Simulation summary

compound & space group & method & result \\
\hline
PbHfO3 & Pbam & DFT-PBEsol & calculated density 10.35 g/cc \\
YNiCu & Imm2 & DFT (r2SCAN) & calculated density 6.89 g/cc; energy above the convex hull of competing phases 31 meV atom⁻¹; cohesive energy per atom 4.50 eV/atom; density of states at the Fermi energy 0.55 per eV per atom \\
CsAu4Sn4 & P3m1 & DFT-PBE & calculated density 9.01 g/cc; energy above the convex hull of competing phases 63 meV atom⁻¹; cohesive energy per atom 3.02 eV/atom; density of states at the Fermi energy 0.42 per eV per atom \\
CsLiY2O4 & P2/m & DFT (r2SCAN) & calculated density 5.02 g/cc; energy above the convex hull of competing phases 63 meV atom⁻¹; cohesive energy per atom 5.70 eV/atom \\
TiAsTe & Immm & DFT (r2SCAN) & calculated density 6.83 g/cc; energy above the convex hull of competing phases 14 meV atom⁻¹; cohesive energy per atom 4.03 eV/atom; density of states at the Fermi energy 0.12 per eV per atom \\
FeOCl-type ZrNCl & - & r²SCAN+rVV10 & calculated density 3.96 g/cc; energy above the convex hull of competing phases 59 meV atom⁻¹; cohesive energy per atom 6.16 eV/atom \\
Mg2Rh & I4/mmm & DFT (r2SCAN) & calculated density 4.99 g/cc; energy above the convex hull of competing phases -27 meV atom⁻¹; cohesive energy per atom 3.38 eV/atom; density of states at the Fermi energy 0.30 per eV per atom \\
ThAs3N & P21/m & DFT (r2SCAN) & calculated density 7.08 g/cc; energy above the convex hull of competing phases 87 meV atom⁻¹; cohesive energy per atom 4.71 eV/atom; density of states at the Fermi energy 0.05 per eV per atom \\
Bi(IO3)2Cl & C2 & vdW-DF3-opt2 & calculated density 5.07 g/cc \\
Zn2GeS4 & I-4 & r²SCAN+rVV10 & calculated density 3.88 g/cc; cohesive energy per atom 3.54 eV/atom \\
BaIn2SiTe6 & I422 & r²SCAN+rVV10 & calculated density 5.20 g/cc; energy above the convex hull of competing phases 49 meV atom⁻¹; cohesive energy per atom 3.39 eV/atom \\
KNa2BN2 & I4/mmm & r²SCAN+rVV10 & calculated density 2.30 g/cc; energy above the convex hull of competing phases -37 meV atom⁻¹; cohesive energy per atom 3.86 eV/atom \\
AcInSi & I41md & DFT (r2SCAN) & calculated density 7.35 g/cc; cohesive energy per atom 4.11 eV/atom; density of states at the Fermi energy 0.287 per eV per atom \\
ScMo2CN2 & P63/mmc & DFT (r2SCAN) & calculated density 7.40 g/cc; energy above the convex hull of competing phases 10 meV atom⁻¹; cohesive energy per atom 6.39 eV/atom; density of states at the Fermi energy 0.30 per eV per atom \\
ordered K0.5Na0.5MgH3 & R32 & DFT (r2SCAN) & calculated density 1.63 g/cc; cohesive energy per atom 2.26 eV/atom \\
SnMo6S8 & R-3 & DFT (r2SCAN) & calculated density 5.57 g/cc; energy above the convex hull of competing phases 29 meV atom⁻¹; cohesive energy per atom 4.80 eV/atom; density of states at the Fermi energy 0.70 per eV per atom \\